DFT results

orthorhombic Ge2Si(1 0 0) (Pmn21, no. 31), 6.0-Å-thick slab passivated with hydrogen
functional: HSE06 hybrid DFT
calculated E_g^dir: 2.255 eV

orthorhombic ordered Zr0.5Ti0.5Si (Pmn21, no. 31), germanium-for-silicon substitution (next to 2 Si, 4 Ti and 3 Zr), 25% Ge-doped
functional: r2SCAN meta-GGA
electronic DOS in a window of about ±0.4 eV centered on the Fermi energy: 0.329 states/eV per atom

rhombohedral SnPbGe2 (R3m, no. 160)
functional: DFT (PBE)
formation enthalpy: 0.14 eV atom⁻¹

rhombohedral ScAlO3 (R3c, no. 161), germanium-for-aluminum substitution, 1 of 8 replaced
functional: PET-OMat-S (machine-learned potential)
energy of substitution: 4.66 eV

PbF2, (001)-oriented film, roughly 8 Å in thickness, outermost Pb sites occupied by Sr
functional: HSE06 hybrid DFT
calculated E_g^dir: 6.148 eV

PbGeCTe (P3m1), sheet, 3 layers
functional: MS2
remark: doubtful
work function Φ: 4.19 eV

tetragonal ScGaAl2P4 (P4/mmm, no. 123), neutral phosphorus monovacancy (next to 4 Al, 1 Ga and 1 Sc), referenced to the elemental phases, 32 atoms per supercell, biaxial ε_∥ = +3% in (001)
functional: MACE-MPA-0 (machine-learned potential)
E_form: 0.66 eV

rhombohedral ordered ScIn0.5Al0.5O3 (R3, no. 146), neutral scandium self-interstitial, 40-atom supercell, elemental reference states
functional: DFT-LDA
remark: doubtful: it includes the strain energy of another functional's geometry
E_form: 0.65 eV

CsPbBr3 (I4/mcm), (100) surface, 4.2 Å film
functional: DFT-LDA
calculated band gap: 1.86 eV

tetragonal KInTe2(1 0 1) (I4/mcm, no. 140), t_film = 11.4 Å
functional: DFT (PBE)
CBM depth below vacuum: 3.51 eV

rhombohedral SbI3, 2D sheet, 2-layer-thick film
functional: rev-vdW-DF2
energy of cleavage: 0.20 J/m²

tetragonal Ti8N5 (P-4m2, no. 115), neutral nitrogen monovacancy (site 3 of 4), cell size N_atoms = 26
functional: r2SCAN meta-GGA
electronic DOS in a window of about ±0.4 eV centered on the Fermi energy: 0.595 states/eV per atom

In6Al2P6SbAs (Cm)
functional: DFT (PBEsol)
remark: doubtful
directionally averaged hole effective mass (harmonic mean): 0.151 m_e

trigonal Cd5HgS5Se (P3m1, no. 156), neutral cadmium monovacancy (site 1 of 5), cell size N_atoms = 36
functional: PBE0
remark: doubtful
total magnetic moment per cell: 0.497 μB
highest spin moment of any atom: 0.064 μB

half-Heusler TiPtGe (F-43m), Ir substituting for Pt, 1 in 8
functional: revPBE
remark: doubtful: it includes the strain energy of another functional's geometry
energy of substitution: 0.59 eV

orthorhombic Fe2CoPd(0 0 1) (Cmcm, no. 63), t_film = 8.1 Å
functional: DFT (PBEsol)
average nearest-neighbor distance ⟨d_NN⟩: 2.426 angstrom
slab thickness between the outermost nuclei: 6.241 angstrom
minimum interatomic distance: 2.356 angstrom

orthorhombic VCoSi(1 0 0) (Pnma, no. 62), t_film = 11.8 Å
functional: MS2
work function Φ: 4.80 eV

orthorhombic IrNiGeSi(1 1 0) (Pmm2, no. 25), t_film = 9.1 Å
functional: r2SCAN meta-GGA
average nearest-neighbor distance ⟨d_NN⟩: 2.374 angstrom
slab thickness between the outermost nuclei: 7.035 angstrom
minimum interatomic distance: 2.329 angstrom

bcc In(0 0 1), t_film = 11.2 Å
functional: DFT (PBEsol)
remark: doubtful: the k-mesh, or the interpolation on it, may be too coarse
electronic DOS in a window of about ±0.2 eV centered on the Fermi energy: 0.492 states/eV per atom

2H-AlP(10-10), t_film = 16.7 Å
functional: PBE+D3
CBM depth below vacuum: 3.89 eV

monoclinic Ni5Pd3Ag2Cu2In4 (Cm, no. 8)
functional: DFT (PBEsol)
avg. distance from Ni to its 12 NNs: 2.711 angstrom
avg. distance from Pd to its 12 NNs: 2.733 angstrom

CdI2-type HfSe2, 2D sheet, 4-layer-thick film
functional: PBE+D3(BJ)
CBM depth below vacuum: 5.07 eV

monoclinic Sb2SeTe2 (P21/m, no. 11)
functional: PBE+SOC
remark: doubtful: it includes the strain energy of another functional's geometry
formation enthalpy: -0.15 eV atom⁻¹

monoclinic Pb4SnTe4S (C2/m, no. 12)
functional: DFT (PBEsol)
formation enthalpy: -0.38 eV atom⁻¹

rhombohedral ZnGeN2 (R3m, no. 160)
functional: DFT (PBE)
G_H: 74.01 GPa
Hill-averaged Young's modulus: 189.7 GPa
single-crystal elastic constant C11: 259.9 GPa
single-crystal elastic constant C12: 107.5 GPa
single-crystal elastic constant C13: 69.40 GPa
single-crystal elastic constant C33: 288.7 GPa

rhombohedral ordered Hf0.2Ti0.8N (R-3m, no. 166), neutral titanium monovacancy (site 1 of 2), cell size N_atoms = 40
functional: r2SCAN meta-GGA
average outward movement of the atoms coordinating the defect site: 0.083 angstrom
largest displacement magnitude among host-lattice atoms: 0.093 angstrom

cubic ordered Sc0.75In0.25N (Pm-3m, no. 221), neutral scandium monovacancy, 32-atom supercell, elemental reference states
functional: r2SCAN meta-GGA
E_form: 9.63 eV

orthorhombic AuHO2 (Pmn21, no. 31), 2D sheet, 3-layer-thick film
functional: HSE06@PBE
calculated band gap: 2.71 eV

triclinic ordered TaWSe3.5Te0.5 (P1, no. 1), chlorine-for-selenium substitution (site 6 of 7), 1 of 14 replaced
functional: r²SCAN+D3(BJ)
remark: doubtful
electronic DOS in a window of about ±0.4 eV centered on the Fermi energy: 0.375 states/eV per atom

hexagonal WSn2(0001) (P6222, no. 180), t_film = 12.5 Å
functional: PET-OMAD-S (machine-learned potential)
specific surface energy: 0.81 J/m²

tetragonal Al3As2Sb (I-4m2, no. 119), germanium-for-antimony substitution, 1 of 5 replaced
functional: DFT (PBE)
calculated largest gap near E_F: 1.035 eV
calculated energy separation between the highest filled and lowest empty states: 0.000 eV

hexagonal close-packed Ni
functional: DFT (PBE)
net magnetization: 0.64 μ_B/atom
expt.: Ni (Fm-3m): saturation moment per atom = 0.606 μB (extrapolated to 0 K)